Task: estimate the HSE06 on r²SCAN geometries result for an O atom (bonded to 1 In and 2 Ga; 3.85 Å from the defect) at interstitial H (charge -1; as H on metal; nearest metals Zn at 1.6 Å, In at 2.1 Å, Zn at 2.8 Å, In at 3.0 Å and Ga at 3.3 Å) in amorphous InGaZnO₄ (a-InGaZnO₄) (remark: such values missed their lab check; a learned potential made the glass; usually not the lowest form at this charge).
Answer: ¹⁷O quadrupole coupling constant (C_Q) 5.22 MHz

Q: What does RPBE give for Ti diffusing along the (101̄1)[12̄10] STGB of hcp Ru (remark: the same calculation in r2SCAN missed its lab check)?
A: The excess energy of Ti on a substitutional site over the most favorable Ti configuration there is 0.00 eV and the energy of substitutional Ti paired with an Ru-site vacancy, relative to the lowest-energy Ti state there is 1.84 eV.

Task: estimate the r²SCAN ΔSCF on r²SCAN+rVV10 geometries result for a C atom (bonded to 3 H and N; one of 8 alike) of intact adsorbed Hf(NMe2)4 on hydroxylated monoclinic HfO2(-111), with 2.3 terminal OH and 2.3 bridging OH per nm² (coverage 0.76 per nm²) (remark: not checked against measurements; at best metastable, as a reacted form is lower).
Answer: C 1s XPS chemical shift vs. C bonded to 3 H and one N in gaseous tetrakis(dimethylamido)hafnium -0.63 eV, initial-state (IS) shift of the C 1s core-electron binding energy from that of C attached to 3 H and N in gaseous Hf[N(CH₃)₂]₄ 0.40 eV and electronic relaxation contribution to the carbon 1s core-electron binding energy shift relative to C bound to 3 H and N in gas-phase Hf[N(CH3)2]4 -1.03 eV

Q: What does r²SCAN molecular dynamics give for one impact of a neutral 25 eV Ar atom on rearranged form of amorphous SiO2 with F (incident along the normal, aimed at a point 0.1 Å from the middle of the widest gap between the top atoms, on a line that passes 1.84 Å from F 0.5 Å below the top and 1.56 Å from O 1.2 Å below the top, slab at 0 K, depths below the host's highest atom, negative above it) (remark: the total energy wasn't well conserved; one trajectory, not a mean; a learned potential made the glass)?
A: The kinetic energy carried by the projectile 482.4 fs into the trajectory is 0.58 eV.

Task: estimate the HSE06 on r²SCAN geometries result for an In atom (neighbours O at 2.11, 2.12, 2.14 and 2.19 Å; nearest metal Zn at 3.08 Å; 1.71 Å from the defect) with the most spin in its sphere at an O vacancy (charge +1; the missing O was bonded to 4 In; nearest metals In at 1.7 Å, In at 2.2 Å, In at 2.3 Å, In at 2.4 Å and Zn at 3.7 Å) in amorphous InGaZnO_x (In/Ga/Zn molar ratio 5/1/6) (remark: a learned potential made the glass; it may ionize in a larger cell; this form is never the stable one in HSE06).
Answer: l = 0 component of the spin population in the atom's PAW augmentation sphere 0.087 electrons, l = 1 projected spin population in the atom's PAW augmentation sphere 0.042 electrons and local d spin magnetization in the PAW sphere 0.007 electrons

Q: What does HSE06 ΔSCF on r²SCAN+rVV10 geometries give for an N atom (bonded to 3 Si of the surface) of reacted NF3 (split into N (on Si) and 3 × F (on Si)) on Si(100)-(2×1) slab with one OH at the same end of every dimer in a row and one H at the opposite end (coverage = 0.85/nm2) (remark: not checked against measurements; other products may be lower)?
A: The N 1s core-level shift with respect to N bound to 3 F atoms in gaseous NF₃ is -13.00 eV.